First-principles data

Calculations on Ni3PdF8 (R-3) with PBE+U yield a lattice constant a of 7.282 Å and a lattice constant c of 8.728 Å. Calculations on ordered Hf0.5Ti0.5Si (P21/m) with PBE yield a lattice constant a of 5.148 Å, a lattice constant b of 3.719 Å, a lattice constant c of 6.760 Å, a density of 7.250 g/cm³, a mean distance to the nearest neighbour of 2.541 Å and a β of the conventional cell of 90.95 °.